crystal	symmetry	case	functional	remark	result	expt.
1T-SiTe2	P-3m1	+2.4% biaxial strain in the (0001) plane, other dimensions held	r2SCAN+rVV10	without LO-TO splitting	highest-frequency Γ mode without LO–TO splitting 328 cm^-1	-
alpha-BeO	-	+1% uniaxial strain along [1-100]	HSE06	-	computed E_g^dir 9.498 eV	unstrained BeO (P63mc): band gap = 10.5 eV
Zr4RuPd	P4/mmm	-	SevenNet-0 (machine-learned potential)	-	elastic stiffness coefficient c44 8.24 GPa; Hill-averaged Poisson ratio 0.445; v_L (polycrystal) 4.223 km s⁻¹; v_t (polycrystal) 1.326 km s⁻¹; Debye temperature from elastic wave velocities 166.0 K	-
monoclinic Au₂RbK₃P₂	Pm	-	r2SCAN	-	mean K–neighbor distance (15 nearest neighbors) 3.693 Å	-
cubic ScLuYb₆O₂	Fm3̄m	-	rev-vdW-DF2	-	density of electronic states g(E) within roughly 0.2 eV on either side of the Fermi level 0.788 states/eV per atom	-
AgInCl3Br	P1	-	LDA	-	computed E_g^dir 2.172 eV	-
tetragonal Ga₂MgSiP₄	I4̄2m	on the lattice of MgGa2SiAs4	PBEsol	-	lowest optical-branch frequency at the BZ center (negative for an imaginary mode) 107.0 cm^-1	-
NiAs-type MgSe	-	-	r2SCAN	-	mean atomic volume 20.5 Å³ per atom	-
hexagonal Zn₂BeSTe₂	P6₃mc	-	PBEsol	-	computed VBM–CBM gap 0.49 eV	-
Ti2VIr2CuGa2	P-4m2	-	MACE-MPA-0 (machine-learned potential)	without LO-TO splitting	highest-frequency Γ mode without LO–TO splitting 261 cm^-1	-
Al3Ni2	Immm	-	PET-MAD-S 1.6 (machine-learned potential)	without LO-TO splitting	highest-frequency Γ mode without LO–TO splitting 370 cm^-1	-
hexagonal AgRu₂	P6̄m2	-	PET-OMat-S (machine-learned potential)	-	lowest optical-branch frequency at the BZ center (negative for an imaginary mode) 46.42 cm^-1	-
orthorhombic In₃PAsSb	C222₁	-	PBEsol	-	Debye temperature from elastic wave velocities 233.7 K	-
AuGaSSe	P63mc	-	r2SCAN+D3(BJ)	-	density of electronic states g(E) within roughly 0.2 eV on either side of the Fermi level 0.659 states/eV per atom	-
tetragonal GaAg₂Rh	P4/mmm	-	PET-MAD-S 1.6 (machine-learned potential)	-	mean atomic volume 15.5 Å³ per atom	-
hexagonal Mn₂Ge	P6₃/mmc	+4.5% shear strain between [0001] and [11-20]	r2SCAN+rVV10	-	magnetic moment per atom 2.12 μB/atom	-